Calculated properties

arsenious oxide (R3m, no. 160) | r²SCAN | ΔEf: -1.20 eV/atom; vs measured: As4O6 (monoclinic, P21/c): formation enthalpy = -1309.6 kJ/mol, or -1.3573 eV/atom (298 K)
magnesium rhodium telluride MgRh₃Te₆ (R-3, no. 148) | r²SCAN | atomic volume: 24.6 Å^3/atom